Relaxed structures from a DFT study of Ti on Si's site at the 90° Shockley partial in Si (Fd-3m)

They can include metastable forms and reference structures, such as a clean host or a free molecule. Learned potentials proposed many of the starting structures, and made any amorphous part.

The defect in the dipole's cell (Si575Ti, charge -1, net moment 1 μB), relaxed in r2SCAN:
576
Lattice="18.8433 -18.9121 -0.0004 21.0148 18.9121 -0.0003 0 0 15.3992" pbc="T T T"
Si 16.45 -13.004 0.041
Si 23.084 -12.994 0.044
Si 18.665 -12.212 0.036
Si 25.256 -12.158 0.038
Si 11.927 -9.87 0.027
Si 7.477 -6.666 0.047
Si 9.707 -5.796 0.044
Si 30.709 3.335 0.042
Si 30.712 5.759 0.039
Si 32.941 6.639 0.041
Si 26.255 9.049 0.001
Si 28.497 9.844 0.028
Si 21.752 12.209 0.032
Si 17.328 13.015 0.025
Si 23.969 12.994 0.044
Si 21.01 -16.156 0.095
Si 16.543 -15.364 0.078
Si 9.698 -3.377 0.065
Si 31.768 -2.855 0.082
Si 5.07 -2.752 0.103
Si 35.344 2.737 0.084
Si 8.652 2.901 0.127
Si 4.342 3.566 0.099
Si 17.219 15.364 0.063
Si 23.872 15.354 0.084
Si 19.402 16.162 0.078
Si 37.907 -0.397 0.152
Si 2.49 0.399 0.183
Si 35.623 0.38 0.18
Si 4.746 -0.395 0.255
Si 31.281 -0.587 0.492
Si 9.098 0.621 0.529
Si 11.366 0.633 1.423
Si 29.039 -0.611 1.492
Si 15.748 -0.394 1.696
Si 26.428 -3.59 1.825
Si 13.15 -3.476 1.824
Si 19.894 -3.544 1.838
Si 28.64 -2.899 1.805
Si 15.45 -2.741 1.822
Si 22.128 -2.739 1.836
Si 22.384 -0.387 1.793
Si 18.011 0.399 1.765
Si 24.629 0.408 1.764
Si 18.284 2.75 1.82
Si 24.961 2.75 1.845
Si 11.78 2.916 1.783
Si 20.523 3.549 1.836
Si 13.993 3.606 1.803
Si 14.052 5.946 1.841
Si 15.293 -9.848 1.926
Si 21.945 -9.848 1.919
Si 28.521 -9.794 1.869
Si 17.523 -9.061 1.917
Si 24.141 -9.04 1.911
Si 30.736 -6.782 1.865
Si 17.557 -6.697 1.878
Si 24.162 -6.696 1.875
Si 32.911 -5.962 1.945
Si 13.085 -5.859 1.878
Si 19.788 -5.904 1.873
Si 26.366 -5.927 1.855
Si 27.261 3.489 1.858
Si 20.629 5.909 1.869
Si 27.332 5.864 1.896
Si 16.254 6.727 1.855
Si 22.863 6.697 1.882
Si 9.688 6.803 1.862
Si 16.268 9.077 1.881
Si 22.897 9.06 1.917
Si 11.904 9.816 1.868
Si 25.13 9.842 1.93
Si 18.473 9.86 1.908
Si 18.432 12.214 1.943
Si 17.692 -16.15 2.008
Si 19.89 -15.356 2.01
Si 13.089 -13.03 1.973
Si 19.785 -13 1.966
Si 15.315 -12.219 1.96
Si 21.982 -12.202 1.962
Si 10.815 -9.037 1.954
Si 10.828 -6.63 1.957
Si 6.321 -5.894 1.977
Si 32.848 -3.632 1.995
Si 6.249 -3.52 2.014
Si 34.984 -2.76 2.012
Si 8.47 -2.653 2.026
Si 31.952 2.645 2.008
Si 5.443 2.767 2.034
Si 34.175 3.511 2
Si 7.57 3.662 2.04
Si 7.51 5.994 1.969
Si 29.596 6.614 1.953
Si 29.611 9.02 1.954
Si 25.107 12.213 1.963
Si 20.633 13.003 1.958
Si 20.527 15.359 1.995
Si 22.728 16.147 2.011
Si 1.404 -0.404 2.089
Si 39.002 0.401 2.069
Si 34.608 -0.415 2.162
Si 5.818 0.42 2.201
Si 32.322 0.31 2.342
Si 8.096 -0.313 2.387
Si 12.378 -0.302 3.421
Si 28.047 0.307 3.493
Si 25.752 -0.397 3.639
Si 14.672 0.41 3.596
Si 29.647 -3.743 3.749
Si 25.424 -2.741 3.742
Si 12.027 -2.647 3.741
Si 19.077 -0.397 3.706
Si 21.329 0.409 3.724
Si 14.998 2.757 3.722
Si 17.218 3.554 3.747
Si 10.776 3.761 3.736
Si 18.639 -9.846 3.847
Si 25.226 -9.824 3.841
Si 14.169 -9.054 3.847
Si 20.853 -9.05 3.84
Si 27.422 -9.046 3.797
Si 14.198 -6.672 3.808
Si 20.884 -6.691 3.802
Si 27.425 -6.727 3.782
Si 29.644 -6.047 3.781
Si 16.452 -5.904 3.798
Si 23.098 -5.888 3.796
Si 16.55 -3.54 3.756
Si 23.202 -3.531 3.761
Si 18.81 -2.75 3.76
Si 28.397 2.652 3.762
Si 21.604 2.761 3.763
Si 23.866 3.548 3.774
Si 17.316 5.916 3.782
Si 23.968 5.91 3.807
Si 10.781 6.067 3.775
Si 12.999 6.748 3.775
Si 19.537 6.702 3.797
Si 26.223 6.677 3.823
Si 13 9.068 3.795
Si 19.566 9.059 3.831
Si 15.198 9.843 3.825
Si 21.784 9.849 3.845
Si 21.01 -16.155 3.942
Si 16.557 -15.355 3.927
Si 16.457 -12.995 3.89
Si 23.085 -12.993 3.893
Si 18.672 -12.206 3.886
Si 25.257 -12.157 3.887
Si 11.93 -9.858 3.879
Si 7.476 -6.663 3.898
Si 9.707 -5.794 3.895
Si 9.698 -3.376 3.916
Si 31.779 -2.884 3.944
Si 35.361 2.751 3.935
Si 30.731 3.375 3.904
Si 4.342 3.566 3.947
Si 30.718 5.788 3.89
Si 32.95 6.655 3.893
Si 26.253 9.056 3.855
Si 28.496 9.849 3.879
Si 15.167 12.174 3.861
Si 21.75 12.209 3.879
Si 17.342 13.001 3.878
Si 23.968 12.993 3.892
Si 17.246 15.352 3.924
Si 23.871 15.353 3.93
Si 19.423 16.157 3.932
Si 5.069 -2.754 3.95
Si 37.957 -0.396 4.009
Si 2.491 0.4 4.016
Si 8.65 2.898 3.978
Si 4.747 -0.396 4.095
Si 35.701 0.396 4.052
Si 31.334 -0.608 4.334
Si 9.095 0.619 4.381
Si 29.092 -0.608 5.341
Si 11.363 0.631 5.275
Si 15.744 -0.393 5.55
Si 22.433 -0.386 5.635
Si 18.005 0.401 5.62
Si 24.705 0.398 5.599
Si 11.778 2.915 5.636
Si 28.521 -9.792 5.72
Si 30.736 -6.774 5.719
Si 17.561 -6.693 5.728
Si 24.169 -6.69 5.724
Si 13.085 -5.858 5.729
Si 19.794 -5.9 5.723
Si 26.374 -5.918 5.704
Si 26.442 -3.579 5.671
Si 13.149 -3.476 5.675
Si 19.903 -3.54 5.687
Si 28.659 -2.892 5.656
Si 15.449 -2.741 5.674
Si 22.14 -2.735 5.683
Si 24.979 2.747 5.688
Si 18.282 2.754 5.671
Si 27.278 3.479 5.693
Si 13.991 3.605 5.656
Si 20.522 3.552 5.691
Si 14.051 5.945 5.698
Si 20.627 5.911 5.722
Si 27.34 5.858 5.74
Si 16.255 6.722 5.718
Si 22.862 6.698 5.736
Si 9.687 6.803 5.713
Si 11.903 9.821 5.719
Si 13.097 -13.024 5.822
Si 19.79 -12.995 5.817
Si 15.322 -12.214 5.811
Si 21.987 -12.198 5.812
Si 15.297 -9.843 5.777
Si 21.95 -9.843 5.77
Si 17.528 -9.057 5.767
Si 10.816 -9.035 5.806
Si 24.145 -9.034 5.762
Si 10.828 -6.628 5.809
Si 32.922 -5.983 5.795
Si 6.319 -5.893 5.829
Si 32.868 -3.66 5.847
Si 7.509 5.994 5.819
Si 29.599 6.621 5.806
Si 29.611 9.025 5.806
Si 16.272 9.069 5.758
Si 22.895 9.062 5.769
Si 25.129 9.842 5.785
Si 18.476 9.854 5.762
Si 18.44 12.205 5.798
Si 25.105 12.214 5.816
Si 20.639 12.999 5.811
Si 17.701 -16.145 5.859
Si 19.897 -15.351 5.861
Si 6.246 -3.519 5.865
Si 34.998 -2.768 5.859
Si 8.467 -2.652 5.877
Si 1.436 -0.402 5.936
Si 39.055 0.411 5.914
Si 31.971 2.652 5.856
Si 5.441 2.767 5.883
Si 34.189 3.518 5.852
Si 7.569 3.662 5.89
Si 20.538 15.354 5.852
Si 22.736 16.147 5.863
Si 34.656 -0.418 6
Si 5.806 0.418 6.051
Si 8.088 -0.313 6.238
Si 32.385 0.318 6.154
Si 12.374 -0.304 7.271
Si 28.125 0.308 7.383
Si 14.666 0.409 7.447
Si 19.093 -0.397 7.549
Si 25.81 -0.398 7.499
Si 27.426 -9.039 7.647
Si 27.432 -6.719 7.633
Si 29.647 -6.027 7.636
Si 16.453 -5.904 7.648
Si 23.105 -5.883 7.646
Si 29.663 -3.72 7.608
Si 16.554 -3.54 7.604
Si 23.213 -3.526 7.609
Si 18.816 -2.749 7.607
Si 25.438 -2.735 7.592
Si 12.025 -2.648 7.591
Si 21.356 0.404 7.564
Si 28.415 2.655 7.603
Si 14.996 2.754 7.573
Si 21.615 2.757 7.611
Si 17.217 3.549 7.6
Si 23.881 3.537 7.622
Si 10.775 3.765 7.587
Si 17.319 5.908 7.638
Si 10.781 6.072 7.627
Si 12.997 6.758 7.627
Si 16.462 -12.994 7.741
Si 23.086 -12.991 7.744
Si 18.676 -12.203 7.737
Si 25.258 -12.154 7.738
Si 11.932 -9.862 7.73
Si 18.642 -9.843 7.697
Si 25.23 -9.82 7.691
Si 14.169 -9.056 7.698
Si 20.856 -9.047 7.69
Si 7.475 -6.663 7.749
Si 14.199 -6.673 7.658
Si 20.89 -6.688 7.652
Si 9.706 -5.795 7.745
Si 30.725 5.779 7.737
Si 23.972 5.902 7.656
Si 32.954 6.649 7.745
Si 19.536 6.703 7.65
Si 26.229 6.661 7.673
Si 26.256 9.045 7.706
Si 12.998 9.082 7.651
Si 19.567 9.061 7.686
Si 28.495 9.848 7.731
Si 15.19 9.872 7.691
Si 21.784 9.85 7.698
Si 15.152 12.213 7.746
Si 21.752 12.21 7.735
Si 17.343 12.997 7.728
Si 23.968 12.996 7.746
Si 21.011 -16.154 7.795
Si 16.561 -15.352 7.78
Si 9.696 -3.376 7.766
Si 31.814 -2.904 7.788
Si 5.069 -2.752 7.804
Si 38.005 -0.393 7.838
Si 35.369 2.748 7.787
Si 8.65 2.9 7.828
Si 30.741 3.365 7.758
Si 4.343 3.567 7.798
Si 17.247 15.342 7.777
Si 23.872 15.356 7.785
Si 19.424 16.156 7.782
Si 2.486 0.4 7.882
Si 35.777 0.406 7.864
Si 4.743 -0.394 7.955
Si 31.449 -0.616 8.133
Si 9.091 0.621 8.23
Si 11.36 0.631 9.125
Si 29.23 -0.587 9.238
Si 15.745 -0.395 9.395
Si 26.462 -3.567 9.517
Si 13.149 -3.477 9.524
Si 19.905 -3.542 9.535
Si 28.675 -2.858 9.519
Si 15.449 -2.742 9.522
Si 22.144 -2.738 9.532
Si 22.443 -0.39 9.485
Si 18.008 0.398 9.461
Si 24.728 0.385 9.45
Si 18.285 2.749 9.52
Si 24.991 2.735 9.543
Si 11.777 2.914 9.485
Si 20.524 3.55 9.536
Si 27.297 3.451 9.544
Si 13.99 3.604 9.505
Si 14.051 5.945 9.545
Si 15.291 -9.855 9.626
Si 21.952 -9.842 9.62
Si 28.525 -9.779 9.572
Si 17.523 -9.063 9.617
Si 24.148 -9.029 9.611
Si 17.559 -6.698 9.577
Si 24.176 -6.684 9.574
Si 30.738 -6.743 9.581
Si 13.085 -5.86 9.579
Si 19.792 -5.903 9.572
Si 26.382 -5.906 9.554
Si 27.344 5.839 9.595
Si 20.629 5.91 9.57
Si 29.598 6.611 9.648
Si 16.254 6.722 9.567
Si 22.864 6.696 9.583
Si 9.689 6.814 9.564
Si 16.272 9.069 9.606
Si 22.897 9.06 9.618
Si 11.903 9.847 9.574
Si 25.13 9.842 9.632
Si 18.474 9.86 9.615
Si 17.698 -16.148 9.713
Si 19.895 -15.353 9.713
Si 13.088 -13.058 9.671
Si 19.789 -12.996 9.668
Si 15.313 -12.23 9.66
Si 21.986 -12.197 9.663
Si 10.816 -9.038 9.655
Si 10.828 -6.63 9.658
Si 6.319 -5.892 9.68
Si 32.9 -5.889 9.676
Si 6.246 -3.518 9.717
Si 34.983 -2.785 9.702
Si 8.467 -2.652 9.728
Si 31.971 2.543 9.678
Si 5.443 2.77 9.735
Si 34.172 3.472 9.713
Si 7.57 3.666 9.741
Si 7.512 6 9.669
Si 29.612 9.02 9.656
Si 18.435 12.213 9.656
Si 25.106 12.214 9.665
Si 20.636 13.003 9.664
Si 20.534 15.359 9.706
Si 22.732 16.15 9.717
Si 32.788 -3.539 9.802
Si 1.415 -0.401 9.802
Si 34.793 -0.43 9.805
Si 39.021 0.404 9.792
Si 5.81 0.421 9.905
Si 32.558 0.191 9.967
Si 8.089 -0.312 10.089
Si 12.376 -0.304 11.119
Si 28.09 0.261 11.279
Si 14.67 0.408 11.294
Si 25.439 -2.773 11.45
Si 12.026 -2.648 11.44
Si 19.084 -0.4 11.392
Si 25.795 -0.44 11.365
Si 21.341 0.405 11.4
Si 14.998 2.754 11.42
Si 17.219 3.548 11.447
Si 10.775 3.765 11.435
Si 18.637 -9.85 11.547
Si 25.239 -9.807 11.54
Si 14.165 -9.063 11.547
Si 20.851 -9.053 11.539
Si 27.434 -9.012 11.496
Si 14.196 -6.679 11.507
Si 20.884 -6.694 11.501
Si 27.451 -6.684 11.484
Si 16.45 -5.909 11.496
Si 23.1 -5.892 11.495
Si 29.661 -5.948 11.488
Si 29.723 -3.619 11.468
Si 16.552 -3.543 11.452
Si 23.207 -3.537 11.46
Si 18.813 -2.753 11.454
Si 28.403 2.618 11.48
Si 21.612 2.756 11.456
Si 23.877 3.539 11.464
Si 17.32 5.907 11.485
Si 23.971 5.903 11.502
Si 10.781 6.071 11.475
Si 19.537 6.702 11.498
Si 26.227 6.665 11.516
Si 12.998 6.755 11.473
Si 12.999 9.078 11.493
Si 19.567 9.061 11.535
Si 15.188 9.871 11.533
Si 21.784 9.85 11.546
Si 21.012 -16.152 11.647
Si 16.553 -15.363 11.63
Si 16.453 -13.004 11.592
Si 23.09 -12.987 11.594
Si 18.667 -12.21 11.587
Si 25.262 -12.145 11.587
Si 11.927 -9.871 11.577
Si 7.476 -6.665 11.599
Si 9.706 -5.795 11.594
Si 9.697 -3.377 11.616
Si 31.682 -2.356 11.588
Si 35.362 2.725 11.641
Si 30.756 3.342 11.589
Si 4.345 3.571 11.649
Si 30.717 5.773 11.581
Si 32.951 6.635 11.591
Si 26.256 9.047 11.551
Si 28.496 9.846 11.58
Si 15.145 12.212 11.576
Si 21.751 12.211 11.583
Si 17.333 13.01 11.584
Si 23.968 12.995 11.594
Si 17.234 15.36 11.631
Si 23.871 15.356 11.636
Si 19.415 16.159 11.638
Si 5.068 -2.751 11.654
Si 37.953 -0.396 11.732
Si 2.486 0.401 11.735
Ti 30.765 0.468 11.678
Si 8.651 2.9 11.678
Si 4.743 -0.394 11.805
Si 35.693 0.377 11.788
Si 9.095 0.621 12.08
Si 11.364 0.632 12.974
Si 15.746 -0.396 13.243
Si 29.065 -0.584 13.281
Si 22.416 -0.392 13.318
Si 18.008 0.397 13.31
Si 24.681 0.393 13.285
Si 11.778 2.915 13.334
Si 28.524 -9.78 13.416
Si 30.733 -6.752 13.403
Si 17.556 -6.701 13.427
Si 24.163 -6.697 13.425
Si 13.084 -5.861 13.427
Si 19.789 -5.906 13.421
Si 26.366 -5.925 13.409
Si 26.44 -3.594 13.392
Si 13.15 -3.478 13.373
Si 19.899 -3.545 13.383
Si 32.753 -3.469 13.431
Si 28.637 -2.874 13.38
Si 15.45 -2.743 13.371
Si 22.137 -2.741 13.379
Si 18.285 2.748 13.368
Si 24.976 2.74 13.384
Si 20.523 3.549 13.383
Si 27.279 3.466 13.405
Si 13.992 3.604 13.353
Si 27.337 5.847 13.437
Si 14.052 5.945 13.392
Si 20.63 5.909 13.419
Si 16.255 6.721 13.414
Si 22.864 6.696 13.431
Si 9.688 6.813 13.41
Si 16.271 9.069 13.448
Si 11.904 9.84 13.412
Si 13.075 -13.066 13.523
Si 19.786 -12.999 13.517
Si 15.303 -12.236 13.51
Si 21.983 -12.202 13.512
Si 15.287 -9.86 13.476
Si 21.946 -9.848 13.469
Si 17.519 -9.067 13.466
Si 10.815 -9.04 13.503
Si 24.141 -9.039 13.461
Si 10.828 -6.632 13.506
Si 6.32 -5.892 13.528
Si 32.871 -5.843 13.457
Si 34.949 -2.748 13.548
Si 34.152 3.462 13.542
Si 7.512 5.999 13.517
Si 29.597 6.602 13.505
Si 29.612 9.014 13.501
Si 22.897 9.06 13.466
Si 25.13 9.841 13.479
Si 18.473 9.861 13.463
Si 18.434 12.214 13.501
Si 25.107 12.213 13.513
Si 20.635 13.003 13.513
Si 17.695 -16.15 13.564
Si 19.891 -15.355 13.563
Si 6.248 -3.519 13.566
Si 8.468 -2.652 13.577
Si 39.023 0.404 13.646
Si 31.934 2.557 13.556
Si 5.444 2.769 13.584
Si 7.571 3.666 13.589
Si 20.531 15.358 13.554
Si 22.73 16.148 13.567
Si 1.416 -0.403 13.654
Si 34.501 -0.42 13.678
Si 32.115 0.157 13.761
Si 5.812 0.421 13.753
Si 8.092 -0.312 13.938
Si 12.379 -0.304 14.969
Si 27.915 0.318 15.105
Si 14.672 0.408 15.144
Si 19.083 -0.399 15.243
Si 25.671 -0.403 15.231
Si 27.422 -9.046 15.347
Si 27.425 -6.729 15.334
Si 29.643 -6.049 15.333
Si 16.45 -5.907 15.346
Si 23.092 -5.894 15.345
Si 29.646 -3.748 15.304
Si 16.551 -3.542 15.302
Si 23.19 -3.539 15.314
Si 18.813 -2.752 15.305
Si 25.407 -2.752 15.299
Si 12.027 -2.648 15.289
Si 21.34 0.405 15.252
Si 28.366 2.644 15.337
Si 14.998 2.754 15.27
Si 21.609 2.757 15.306
Si 17.22 3.546 15.295
Si 23.872 3.542 15.314
Si 10.777 3.766 15.284
Si 17.321 5.905 15.332
Si 10.782 6.073 15.322
Si 19.538 6.701 15.347
Si 12.999 6.757 15.32
Si 12.998 9.08 15.336
Si 18.634 -9.851 15.396
Si 25.226 -9.824 15.39
Si 14.165 -9.061 15.396
Si 20.849 -9.055 15.388
Si 14.196 -6.677 15.357
Si 20.879 -6.696 15.352
Si 23.97 5.905 15.352
Si 26.225 6.668 15.366
Si 19.568 9.06 15.381
Si 21.785 9.849 15.395
Si 15.181 9.892 15.359
Si 15.133 12.243 15.377
